Computed values

LDA+U gives Ba3EuH4Cl4 (I4mm, #107) (remark: doubtful: it includes the strain energy of another functional's geometry) an energy of mixing from EuHCl and BaHCl in the P4/nmm structure of 12.38 meV/atom.